Calculated properties

1. bare Si(001)-(2×1) surface, biaxial strain −3.0%, reaction Al (second layer) + Si (top layer) → Al (top layer) + Si (second layer) (direct exchange between the top two layers; the two bonded atoms swap places directly, with no adatom or vacancy to help), 2.22 nm² cell: HSE06-D3(BJ)//r²SCAN+rVV10 (remark: not checked against measurements; its electronic state is in doubt; the reference surface relaxed to a lower form) reaction energy -0.46 eV, reaction energy (to the product, at the best site found) -0.61 eV
2. the reaction CH3C* + O* → CH2C* + OH* on Ru(10-15): r²SCAN+rVV10//rev-vdW-DF2 (remark: not checked against measurements) reaction energy (each species adsorbed separately) -0.09 eV
3. dissociation of adsorbed HF into F* and H* on Mo(110) at a F precoverage of 10.7 nm⁻², 1.12 nm² cell: rev-vdW-DF2 (remark: not checked against measurements; an adsorbed state may be short-lived; the layer rearranges into a higher form than its reference, and a lower one may exist; the layer has a lower arrangement that the search missed) reaction energy (each species adsorbed separately) -1.17 eV
4. amorphous SiO2 surface with an OH density of 4.1 nm⁻², reaction O-H* + HfCp(NMe2)3 → O-Hf(C5H5)(NMe2)2* + HNMe2 (HfCp(NMe2)3 = (cyclopentadienyl)tris(dimethylamido)hafnium) at a full inhibitor layer of 1,3-dimethylimidazol-2-ylidene (bound by IMe + H* → C5H9N2*; 0.7 per nm²), 1.45 nm² cell: HSE06-D3(BJ)//r²SCAN+rVV10 (remark: not checked against measurements; one patch of a glass that a learned potential made; the separated products may be too high; the slab has a lower form) reaction energy (from the separated reactants to the separated products) -1.83 eV